DFT results

DFT (PBEsol) predicts that Cu4 P10 Si1 (R3m, No. 160) has a density of states within about 0.4 eV of the Fermi level of 0.110 states/eV per atom.